| compound | symmetry | method | result |
|---|---|---|---|
| Y2V2Ge2C | I4/mmm, #139 | PBEsol | bulk modulus B_0 122 GPa |
| VCrGe2 | Fm-3m, #225 | r²SCAN | formation energy per atom 0.0 eV per atom |